Calculations on Y₂MnGe₂ (C2/m) with r2SCAN meta-GGA yield a number of electrons in occupied 4p states per Ge atom of 3.2 and a Ge 4p-band center vs. E_F (occupied states) of -2.85 eV.
With r2SCAN meta-GGA, we obtain for Bi₃Mg₂Sb₃O₁₄ (R-3m) a number of electrons in occupied 5p states per Sb atom of 1.1, a band center ε_5p − E_VBM of occupied Sb states of -5.21 eV, a number of electrons in occupied 2p states per O atom of 5.1 and a band center ε_2p − E_VBM of occupied O states of -2.82 eV.
Calculations on Ta2PdGa3 (P63/mmc) with r2SCAN meta-GGA yield a number of electrons in occupied 5d states per Ta atom of 4.1, a Ta 5d-band center vs. E_F (occupied states) of -2.08 eV, a number of electrons in occupied 4d states per Pd atom of 9.2, a Pd 4d-band center vs. E_F (occupied states) of -4.22 eV, a number of electrons in occupied 4s states per Ga atom of 0.9 and a Ga 4s-band center vs. E_F (occupied states) of -7.95 eV.
With r2SCAN meta-GGA, we obtain for VPd₁₂Cu₃ (P4/mmm) a number of electrons in occupied 3d states per V atom of 3.7, a V 3d-band center vs. E_F (occupied states) of -2.12 eV, a number of electrons in occupied 4d states per Pd atom of 9.3, a Pd 4d-band center vs. E_F (occupied states) of -2.78 eV, a number of electrons in occupied 3d states per Cu atom of 9.8 and a Cu 3d-band center vs. E_F (occupied states) of -2.03 eV.
Calculations on La₂WO₄(TeO₃)₂ (C2/c) with r2SCAN meta-GGA yield a number of electrons in occupied 5s states per Te atom of 1.3, a band center ε_5s − E_VBM of occupied Te states of -7.88 eV, a number of electrons in occupied 5p states per Te atom of 1.9, a band center ε_5p − E_VBM of occupied Te states of -4.00 eV, a number of electrons in occupied 2p states per O atom of 4.9 and a band center ε_2p − E_VBM of occupied O states of -2.35 eV.
With r2SCAN meta-GGA, we obtain for Zr4Ir2In5 (P2/m) a number of electrons in occupied 5p states per In atom of 2.2 and an In 5p-band center vs. E_F (occupied states) of -2.92 eV.
With r2SCAN meta-GGA, we obtain for CaLaGa₃O₇ (P2₁) a number of electrons in occupied 5d states per La atom of 1.1, a band center ε_5d − E_VBM of occupied La states of -2.14 eV, a number of electrons in occupied 4f states per La atom of 0.2, a band center ε_4f − E_VBM of occupied La states of -1.33 eV, a number of electrons in occupied 4s states per Ga atom of 0.5 and a band center ε_4s − E_VBM of occupied Ga states of -4.96 eV.
Calculations on MgIrCuSn (F-43m) with r2SCAN meta-GGA yield a number of electrons in occupied 5d states per Ir atom of 8.5, an Ir 5d-band center vs. E_F (occupied states) of -2.70 eV, a number of electrons in occupied 3d states per Cu atom of 9.8, a Cu 3d-band center vs. E_F (occupied states) of -3.50 eV, a number of electrons in occupied 5s states per Sn atom of 1.4 and a Sn 5s-band center vs. E_F (occupied states) of -8.85 eV.
Calculations on Sr3TaAs3O (Pnma) with r2SCAN+rVV10 yield a number of electrons in occupied 2p states per O atom of 5.0 and a band center ε_2p − E_VBM of occupied O states of -4.80 eV.
With r2SCAN+U, we obtain for NiSb3(PO4)6 (R3) a number of electrons in occupied 3d states per Ni atom of 7.7, a band center ε_3d − E_VBM of occupied Ni states of -4.37 eV, a number of electrons in occupied 5s states per Sb atom of 0.6, a band center ε_5s − E_VBM of occupied Sb states of -10.38 eV, a number of electrons in occupied 5p states per Sb atom of 1.1 and a band center ε_5p − E_VBM of occupied Sb states of -7.00 eV.
With r2SCAN meta-GGA, we obtain for weberite-type La₃TaO₇ a number of electrons in occupied 5d states per La atom of 1.1, a band center ε_5d − E_VBM of occupied La states of -2.11 eV, a number of electrons in occupied 4f states per La atom of 0.2, a band center ε_4f − E_VBM of occupied La states of -1.07 eV, a number of electrons in occupied 5d states per Ta atom of 2.3 and a band center ε_5d − E_VBM of occupied Ta states of -3.39 eV.
Calculations on La₁₂Co₆Bi (Im-3) with r2SCAN meta-GGA yield a number of electrons in occupied 6s states per Bi atom of 1.7, a Bi 6s-band center vs. E_F (occupied states) of -10.85 eV, a number of electrons in occupied 6p states per Bi atom of 3.7 and a Bi 6p-band center vs. E_F (occupied states) of -2.47 eV.
Calculations on C₁₄H₁₂F₂O₈Zn (C2/c) with r2SCAN+rVV10 yield a number of electrons in occupied 3d states per Zn atom of 9.9, a band center ε_3d − E_VBM of occupied Zn states of -4.99 eV, a number of electrons in occupied 1s states per H atom of 0.5, a band center ε_1s − E_VBM of occupied H states of -6.88 eV, a number of electrons in occupied 2p states per C atom of 2.6 and a band center ε_2p − E_VBM of occupied C states of -5.22 eV.
Calculations on Pr₂AuP₂O (C2/m) with r2SCAN meta-GGA yield a number of electrons in occupied 2p states per O atom of 4.8 and an O 2p-band center vs. E_F (occupied states) of -4.48 eV.
Calculations on EuZr₄(PO₄)₆ (R-3) with r2SCAN meta-GGA yield a number of electrons in occupied 3p states per P atom of 1.0, a band center ε_3p − E_VBM of occupied P states of -8.96 eV, a number of electrons in occupied 2p states per O atom of 4.9 and a band center ε_2p − E_VBM of occupied O states of -6.56 eV.
Calculations on Ba₉Pt₂Au₄ (P-3c1) with r2SCAN meta-GGA yield a number of electrons in occupied 5p states per Ba atom of 6.0, a Ba 5p-band center vs. E_F (occupied states) of -14.31 eV, a number of electrons in occupied 5d states per Pt atom of 9.5, a Pt 5d-band center vs. E_F (occupied states) of -2.89 eV, a number of electrons in occupied 5d states per Au atom of 9.9 and an Au 5d-band center vs. E_F (occupied states) of -4.72 eV.
Calculations on Gd₂GeO₄(CO₃) (P-1) with r2SCAN meta-GGA yield a number of electrons in occupied 4p states per Ge atom of 1.0, a band center ε_4p − E_VBM of occupied Ge states of -4.14 eV, a number of electrons in occupied 2p states per C atom of 1.4, a band center ε_2p − E_VBM of occupied C states of -6.01 eV, a number of electrons in occupied 2p states per O atom of 4.9 and a band center ε_2p − E_VBM of occupied O states of -2.68 eV.
With r2SCAN meta-GGA, we obtain for Ca3Cu2Zn2As4 (P-3m1) a number of electrons in occupied 4p states per As atom of 4.8 and a band center ε_4p − E_VBM of occupied As states of -3.51 eV.
Calculations on Ni₂GaSeS₂ (P1) with r2SCAN meta-GGA yield a number of electrons in occupied 3d states per Ni atom of 8.6, a band center ε_3d − E_VBM of occupied Ni states of -2.36 eV, a number of electrons in occupied 4s states per Ga atom of 1.0, a band center ε_4s − E_VBM of occupied Ga states of -8.38 eV, a number of electrons in occupied 4p states per Ga atom of 1.7 and a number of electrons in occupied 4p states per Se atom of 4.5.
With r2SCAN meta-GGA, we obtain for Ca₂ZrPt₃Ge₄ (P-4m2) a number of electrons in occupied 4p states per Ge atom of 3.1 and a Ge 4p-band center vs. E_F (occupied states) of -3.23 eV.
Calculations on K₂CdSb₂ (C2/m) with r2SCAN+rVV10 yield a number of electrons in occupied 5p states per Sb atom of 4.2 and a Sb 5p-band center vs. E_F (occupied states) of -2.34 eV.
Calculations on Mg₂MnRhAs₂ (Ibam) with r2SCAN meta-GGA yield a number of electrons in occupied 4p states per As atom of 4.4 and an As 4p-band center vs. E_F (occupied states) of -4.06 eV.
With r2SCAN meta-GGA, we obtain for Pd₉SnBi₂ (P4/mmm) a number of electrons in occupied 4d states per Pd atom of 9.3, a Pd 4d-band center vs. E_F (occupied states) of -3.02 eV, a number of electrons in occupied 5s states per Sn atom of 1.4, a Sn 5s-band center vs. E_F (occupied states) of -8.05 eV, a number of electrons in occupied 5p states per Sn atom of 2.4 and a Sn 5p-band center vs. E_F (occupied states) of -4.60 eV.
Calculations on Ta2Nb3W2 (C2/m) with r2SCAN meta-GGA yield a number of electrons in occupied 5d states per Ta atom of 3.9, a Ta 5d-band center vs. E_F (occupied states) of -1.92 eV, a number of electrons in occupied 4d states per Nb atom of 4.3, a Nb 4d-band center vs. E_F (occupied states) of -1.85 eV, a number of electrons in occupied 5d states per W atom of 5.0 and a W 5d-band center vs. E_F (occupied states) of -2.04 eV.